Computed values

When AlGa₂P₃ in Cm, no. 8 is calculated with GGA-PBE, the ΔH_f is -0.48 eV atom⁻¹.

We ran r²SCAN on Al₁₂P₆As₃BiSb₂ in P1, no. 1 (remark: doubtful: it includes the strain energy of another functional's geometry) and found that its ΔH_f is -0.50 eV atom⁻¹.

We ran r²SCAN on Ga₂PdLi in Fm3̄m, no. 225 and found that its ΔH_f is -0.53 eV atom⁻¹.

When WAsBr in P6̄m2, no. 187 is calculated with vdW-DF (remark: doubtful: it includes the strain energy of another functional's geometry), the ΔH_f is 0.20 eV atom⁻¹.